DFT results

We ran r²SCAN on an O atom (bonded to 2 In, 1 Ga and 1 Zn; 3.45 Å from the defect) at an O vacancy (charge 0; the missing O was bonded to 1 In and 3 Zn; nearest metals In at 1.6 Å, Zn at 1.8 Å, Zn at 2.2 Å, Zn at 2.6 Å and In at 3.2 Å) in amorphous InGaZnO<sub>4</sub> (a-InGaZnO<sub>4</sub>) (remark: not checked against measurements; a learned potential made the glass; with the core hole its sign may differ) and found that its O 1s binding energy shift without final-state effects, relative to the O average in the defect-free film is -0.28 eV and its initial-state oxygen 1s core-electron binding energy minus that of the same atom without the defect is -0.19 eV.